DFT results

Calculations on the reaction O-[C2H6ClSi]* + HfCl4 → O-HfCl3* + [C2H6ClSi]Cl at a full inhibitor layer of dichlorodimethylsilane (bound by SiMe2Cl2 + H* → SiC2H6Cl* + HCl; 2.8 per nm²) on amorphous SiO₂ with 4.1 OH per 100 Å² of surface (supercell area of 1.45 nm²) with r2SCAN+rVV10 (remark: one patch of a glass that a learned potential made; the slab has a lower form) yield a Bader atomic charge of the O atom taking part in the reaction, at the transition state of -1.54 e, a Bader atomic charge of the Si atom taking part in the reaction, at the transition state of 2.87 e, a Bader atomic charge of the Hf atom taking part in the reaction, at the transition state of 2.50 e and a Bader atomic charge of the Cl atom taking part in the reaction, at the transition state of -0.71 e. Calculations on Hᵢ-Cᵢ in C (#227) (charge -1, Cs symmetry, local vibrational mode: the 2nd highest of 7 found about its light atoms) with RPBE at r2SCAN's lattice yield a harmonic wavenumber of 1853 cm-1. Calculations on Ti on Ga's site in CuAu-ordered GaAlAs2 (P-4m2) (an ordered alloy) with r²SCAN yield a Bader charge of the Ti atom in charge state +1 of 1.56 e, a Bader charge of the Ti atom in charge state 0 of 1.46 e and a Bader charge of the Ti atom in charge state -1 of 1.28 e. Calculations on the reaction [C8H10N]* + HfCp(NMe2)3 → NMe2* + [C8H10N]Hf(C5H5)(NMe2)2* (HfCp(NMe2)3 = (cyclopentadienyl)tris(dimethylamido)hafnium) at a full inhibitor layer of N,N-dimethylaniline (bound by PhNMe2 → C8H10N* + ½ H2; 1.9 per nm²) on clean Ru(0001) surface (1.57 nm² surface unit cell, gas-phase pressure of 10 Pa) with transition-state theory on r2SCAN+rVV10 (remark: not checked against measurements; from a constrained structure, not a true saddle; with estimated vibrations) yield a log10 of the pre-exponential factor for the reaction from the adsorbed state in s⁻¹ at 250 °C of 8.4 and a log10 of the surface reaction rate constant relative to the adsorbed state, k in s⁻¹, T = 250 °C of -38.2. With scalar-relativistic MP2, we obtain for an isolated pair of neutral Sc and Zr atoms (lowest electronic state found, head-on collision, by centre-of-mass energy) (remark: not checked against measurements; far from CCSD(T), as second order isn't enough) a distance of closest approach at 1 eV of 1.773 Å, a distance of closest approach at 3 eV of 1.685 Å and a distance of closest approach at 10 eV of 1.519 Å. With HSE, we obtain for the Si_{N} defect in ScAl₇N₈ (#8) (alloy with ordered site occupancy, 2a crystallographic site with 4 adjacent aluminum atoms, 1.94 Å away on average) (remark: not checked against measurements) a free-to-bound emission linewidth at 300 K (hole capture in charge state -1) of 0.53 eV. Calculations on the gas-phase reaction Hf(OiPr)4 + NH3 → Hf(NH2)(OiPr)3 + iPrOH with transition-state theory on ωB97M(2)//PBE0-D3(BJ) (remark: not checked against measurements; the saddle lies below the separated products; the barrier from the reactants' complex may be much higher) yield a log10(k_obs/s⁻¹) under pseudo-first-order conditions, 100 Pa co-reactant, 200 °C of -3.9, a log10(k_obs/s⁻¹) under pseudo-first-order conditions, 100 Pa co-reactant, 300 °C of -3.0 and a log10(k_obs/s⁻¹) under pseudo-first-order conditions, 100 Pa co-reactant, 400 °C of -2.4. Calculations on the reaction BCl3 → BCl2* + Cl* (with further changes of bonds, opening one of the surface's Si-Ge bonds) on Si0.5Ge0.5(100)-(2×1), with one Cl on each dimer atom (1.22 nm² cell) with HSE06-D3(BJ)//r2SCAN+rVV10 (remark: r2SCAN+rVV10 missed its lab check on barriers; one random arrangement of the alloy) yield a ΔE‡ (from the adsorbed state) of 1.88 eV and an energy of the transition state with respect to the separated reactants of 1.58 eV. With r²SCAN, we obtain for Mg impurity in WSi₂ (#139) (chemical potentials bounded by the elemental phases or spontaneous vacancy formation, competing compounds not considered) (remark: not checked against measurements; may not be converged with the cell's size; this route is in doubt) an equilibrium interstitial diffusion activation energy Q in the W-rich limit, measured from its lowest-energy site of 8.51 eV and an equilibrium interstitial diffusion activation energy Q in the Si-rich limit, measured from its lowest-energy site of 8.04 eV. Calculations on one Mn atom on substrate-free monolayer 1H-WSe₂ with a W-centred vacancy including three of its first-shell Se atoms (cut from the top face) with HSE06+rVV10 on r2SCAN+rVV10 geometries (remark: the same calculation in r2SCAN+rVV10 missed its lab check) yield a binding energy at the global-minimum site with respect to the free atom, positive if bound of 3.69 eV, an energy of the transition state for crossing the sheet, with the free atom as zero of -3.64 eV, a lowest-energy-site energy with respect to an adatom on the pristine monolayer of -3.43 eV and an energy of the penetration transition state referenced to the adatom on the pristine sheet of -3.38 eV. With r2SCAN + Boltzmann transport with electron-phonon scattering, we obtain for fluorite-type PtAl₂ (#225) (remark: this method missed its lab check) a ρ_ph(295 K) of 6.75 μΩ-cm and an electron mean free path λ at 295 K, from the ρλ product and the phonon-limited resistivity of 12.1 nm. Calculations on a short-circuited Cr(110)/wurtzite GaN(0001)/Cr(110) capacitor (8 cation planes thick, bcc Cr strained to fit the film, single domain, planes counted from the interface that the polarization points away from) with r2SCAN+rVV10 (remark: not checked against measurements; an interface reacted) yield a local cation–anion polar displacement normal to the interface at cation plane 7 of 0.66 Å and a local cation–anion polar displacement normal to the interface at cation plane 8 of 0.72 Å. Calculations on the reaction MoOF4* + Zn* → MoOF3* + ZnF* on Mo(110) with r2SCAN+rVV10//rev-vdW-DF2 (remark: this method puts whole depositions too far uphill) yield a ΔE_rxn (species adsorbed separately) of -0.19 eV. With HSE06 on r2SCAN+rVV10 geometries, we obtain for an m-Hf₀.₅Zr₀.₅O₂ (010) slab in vacuum (P21/c, 6 cation layers) (planes occupied alternately by Hf and Zr, each termination modified by 1 × (2 N instead of 3 O) in a 27 Å² cell) (remark: not checked against measurements) an E_surf (mean of both faces, relative to the crystal and free NH3 and H2O at 0 K) of 4.70 J m⁻², an E_rel w.r.t. bulk monoclinic P21/c, NH₃(g) and H₂O(g) at 0 K of 1298.2 meV per cation, a formation energy from the clean slab per 2 N substituted for 3 O (NH₃ consumed, H₂O released, negative if exothermic) of 5.543 eV, an absolute electrostatic potential energy difference between the vacuum regions on either side of the slab of 2.27 eV and an ionisation energy minus that of the adsorbate-free film (taken from the bulk valence band edge, mean of both sides) of -1.09 eV. Calculations on the reaction In (adatom) + Ga (top layer) → In (top layer) + Ga (adatom) (an adatom's exchange into the top layer) on clean (110) surface of GaAs (surface supercell of 1.35 nm²) with RPBE//r2SCAN+rVV10 (remark: not checked against measurements) yield a forward reaction barrier, E_a,fwd of 1.44 eV and a reverse barrier height E_b,rev of 0.89 eV. Calculations on vanadium at an interstitial site in Si-I (1 × 10^20 defects per cm^3, each with charge +2 and 3 unpaired electrons, no phonon scattering by free carriers) with PBEsol (partly with r2SCAN force constants) + T-matrix and Boltzmann transport (remark: the same calculation in r2SCAN missed its lab check on dopants that give free carriers; leaves out scattering by the defect's spin or reorientation) yield a lattice thermal conductivity κ_L at 300 K with the defect modeled as a massless force-constant perturbation of 101 W/(m·K). Calculations on an In atom (neighbours O at 2.06, 2.07, 2.08 and 2.09 Å; H at 1.96 Å; nearest metal Zn at 2.85 Å; 1.96 Å from the defect) at interstitial H (charge 0; as H on metal; nearest metals Zn at 1.7 Å, In at 2.0 Å, Zn at 2.3 Å, In at 2.8 Å and In at 2.9 Å) in amorphous In-Zn oxide (In:Zn = 1:2) with LAK on r2SCAN geometries (remark: a learned potential made the glass; the structure isn't a minimum in HSE06; this form is never the stable one in HSE06) yield a s-like net spin within the atom's PAW radius of -0.006 electrons, a p component of the local spin magnetization in the PAW sphere of 0.001 electrons and a d spin density integrated over the atom's PAW sphere of 0.019 electrons. Calculations on the initial uptake of methylsilane with no inhibitor on (2×1)-reconstructed Si(100) with each dimer atom capped by a single H compared with amorphous SiO₂ bearing 4.1 OH/nm² (under 10 Pa of precursor) with transition-state theory on rev-vdW-DF2//r2SCAN+rVV10 (no better than guessing on published processes) (remark: this method missed its lab check on sticking probabilities; first steps on ideal surfaces, not a film's selectivity; one patch of a glass that a learned potential made; the slab has a lower form; this approach missed its lab check on selectivity) yield a log10(uptake rate on H-terminated Si / uptake rate on SiO₂) at 400 °C of -5.5, a log10(uptake rate on H-terminated Si / uptake rate on SiO₂) at 500 °C of -4.7 and a log10(uptake rate on H-terminated Si / uptake rate on SiO₂) at 600 °C of -4.6. With PBEsol at r2SCAN's lattice, we obtain for Sr_{Hf}-Si_{Hf} in monoclinic HfO₂ (#14) (defect charge -2, C1 point symmetry) a mean Si–O distance (defect Si to 3 O neighbours) of 1.659 Å. With DFT-LDA, we obtain for planar-constrained hexagonal h-AlN with 33.3% of the cations replaced by In (Al₃₂In₁₆N₄₈ SQS supercell, one configuration, coherent with wurtzite (0001) at +2% biaxial strain) (remark: not checked against measurements) an a lattice parameter of 3.284 Å and a unit-cell dimension along the c axis of 4.684 Å. Calculations on paired Al_Hf and V_O at the 180° DW on (010) in o-HfO₂ (Pca2_1) (same sign of tetragonal distortion in both domains, no polar-layer offset, defect of charge +1 at fractional coordinates (0, 0, 0) and (-0.25, -0.25, 0.25) of the paraelectric parent, 3-coordinated oxygen site, wall area 53 Å² per defect) with LDA on r2SCAN+rVV10 geometries (remark: not checked against measurements; uncorrected for its images' field, which can attract the wall) yield an absolute value of the defect energy difference between the two domains of 0.037 eV. Calculations on the gas-phase dissociation SiCl(OMe) → SiCl + OCH3 with r2SCAN-D4//ωB97X-D3(BJ) (remark: not checked against measurements) yield a D_0 of 4.55 eV. Calculations on a Mo adatom on Os(0001) with transition-state theory on RPBE with r2SCAN+rVV10's prefactor (remark: the same calculation in r2SCAN+rVV10 missed its lab check on barriers) yield a surface-diffusion hop rate per path, lowest-barrier direction, 25 °C of 450 s⁻¹, a surface-diffusion hop rate per path, lowest-barrier direction, 100 °C of 43000 s⁻¹, a surface-diffusion hop rate per path, lowest-barrier direction, 250 °C of 7.7e+06 s⁻¹ and a surface-diffusion hop rate per path, lowest-barrier direction, 400 °C of 1.4e+08 s⁻¹. With optB88-vdW//rev-vdW-DF2, we obtain for the reaction Co(tmeda)* → Co* + tmeda* on Si-terminated CoSi2(111) precovered with 16.1 Si per nm² (1.12 nm² cell, tmeda: tetramethylethylenediamine) (remark: the same calculation in rev-vdW-DF2 missed its lab check on clean surfaces' barriers) an intrinsic activation energy of the surface step, from the adsorbed reactant of 1.06 eV, a transition-state energy relative to the separately adsorbed products of 0.31 eV and a change in transition-state energy from the clean surface, with both energies relative to the gas of 1.10 eV.